Calculated properties

r2SCAN gives ThCoBN (No. 129) (no spin) a calculated density of 10.60 g/cc, a crystal binding energy relative to isolated atoms of 6.48 eV/atom and an electronic DOS g(EF) of 0.356 per eV per atom.
r2SCAN predicts that Hf2NiAl3 (No. 166) has a calculated density of 8.56 g/cc, an energy above the lowest-energy combination of other phases of 17 meV/atom, a crystal binding energy relative to isolated atoms of 5.30 eV/atom and an electronic DOS g(EF) of 0.63 per eV per atom.
PBEsol gives Sc3O (No. 182) (face: (0 0 1)) a Wulff-averaged surface energy of 1.30 J m-2, a particle flatness (Wulff model) of 1, an elongation of the equilibrium morphology of 1.1, a Wadell sphericity of the Wulff polyhedron of 0.96, an E_form (5 nm NP) of -1.344 eV/atom and a contribution of {001} to the surface area of the equilibrium crystal shape (ECS) of 6.1 %.
r2SCAN+rVV10 predicts that a (11-20)-oriented MgZrO3 surface (No. 161) has an E_surf of 1.87 J m-2.
r2SCAN predicts that HfTaN3 (No. 62) has a calculated density of 12.74 g/cc, an energy above the lowest-energy combination of other phases of 87 meV/atom, a crystal binding energy relative to isolated atoms of 7.20 eV/atom and an electronic DOS g(EF) of 0.07 per eV per atom.
HSE06 predicts that CuMgInTe3 (No. 8) has a net spin moment of 0.00 μB per atom.
HSE06 gives ZnGe2O5 (No. 63) a calculated energy band gap of 3.47 eV.
r2SCAN+rVV10 predicts that ilmenite MgTiO3 has a calculated density of 3.93 g/cc, an energy above the lowest-energy combination of other phases of -28 meV/atom and a crystal binding energy relative to isolated atoms of 6.35 eV/atom. In experiments on it, the density is 3.85 g/cm³ (hexagonal, 298 K).
r2SCAN gives K2Sn(SeO4)2 (No. 166) a calculated density of 4.10 g/cc, an energy above the lowest-energy combination of other phases of 175 meV/atom and a crystal binding energy relative to isolated atoms of 3.79 eV/atom.
r2SCAN predicts that Ir2GaB2 (No. 139) has a net spin moment of 0.00 μB per atom.
the RPA on formation and cohesion (on r2SCAN's orbitals) predicts that Ni3Sn (No. 59) has a cohesive energy E_coh from ACFDT-RPA of 4.22 eV/atom.
DD-r2SCANH with spin-orbit coupling predicts that KLaSiO4 (No. 62) has a calculated energy band gap of 7.13 eV.
PBEsol gives ScGe (No. 63) a G of 64 GPa and an E of 157 GPa.
r2SCAN gives a (112)-oriented Hf2GaSb3 surface (No. 115) a WF of 4.48 eV.
a search for surface states (r2SCAN+rVV10) predicts that Cd4Te3Se (No. 215) has a calculated surface band gap of 1.01 eV.
r2SCAN gives NdPd2Pt3 (No. 191) a bulk elastic modulus of 181 GPa.
r2SCANh predicts that La12Bi3NbO28 (C2/m) has a calculated fundamental gap including spin–orbit effects of 3.01 eV, a calculated density of 6.82 g/cc and an energy above the lowest-energy combination of other phases of 3 meV/atom.
r2SCAN gives a (010)-oriented MgRuGa surface (No. 63) a CO adsorption energy (r2SCAN) of -1.43 eV.
r2SCAN predicts that Li2Ca4Si4O13 (No. 2) has a net spin moment of 0.00 μB per atom.
r2SCAN gives Y6Se3S2 (No. 166) an E_f of -1.92 eV/atom.
r2SCAN predicts that NdTa3O9 (No. 11) (remark: 4f moments left out) has a net spin moment of 0.00 μB per atom.
HSE06 predicts that HfXe15N16H16O48F32 (No. 8) has a calculated fundamental gap including spin–orbit effects of 2.77 eV.
HSE06 gives SrHf(BO3)2 (No. 148) a calculated smallest valence-to-conduction band separation at the same k-point of 7.20 eV.
r2SCAN predicts that Y4Pt2GeAs (No. 6) has a bulk elastic modulus of 97 GPa.